## ZrTe3 (P21/m), wavelength: 633, thickness: 10
r2SCAN meta-GGA results
minimum principal-axis plasma energy ħω_p,min: 1.05 eV
optical reflectivity at a wavelength of 633 nm: 42 %
−ε$_1$/ε$_2$ at 633 nm: 0.00
CIE 1976 lightness (L*): 68
colour coordinate a*: 4
CIELAB b*: 3

## hexagonal B$_2$C$_6$Ca (P6/mmm)
r2SCAN+rVV10 results
minimum principal-axis plasma energy ħω_p,min: 0.78 eV
solar absorptance α$_s$ (flat surface): 57 %
−ε$_1$/ε$_2$ at 633 nm: 0.30
optical reflectivity at a wavelength of 633 nm: 47 %
ΔR between polarizations at 633 nm: 49 points